Simulation summary

| Formula | Case | Theory | Remark | Isotropic ¹¹⁵In hyperfine coupling (mean over 15 sites where that is In) [MHz] | A_iso(¹¹⁵In) (min. of 15 sites where that metal is In) [MHz] | ¹¹⁵In isotropic hyperfine constant A_iso (highest of the 15 sites at which that atom is In) [MHz] | Scatter (1σ) of the isotropic ¹¹⁵In hyperfine coupling (over 15 sites where that is In) [MHz] | Isotropic ¹¹⁵In hyperfine coupling (mean over the 5 sites where it's bonded to 3 O) [MHz] | Isotropic ¹¹⁵In hyperfine coupling (mean over the 6 sites where it's bonded to 4 O) [MHz] |
|---|---|---|---|---|---|---|---|---|---|
| low-density amorphous structure of InGaZnO₄ at 5.53 grams per cubic centimetre | metal with the most spin at an O vacancy holding one H (charge 0; with one electron trapped on metals) | LAK on r2SCAN geometries | not checked against measurements; a learned potential made the glass; the isotropic part lacks core polarization; such forms are almost never the stable ones; most sites may ionize in a larger cell | 4715 | 2350 | 9100 | 1781 | 6345 | 4223 |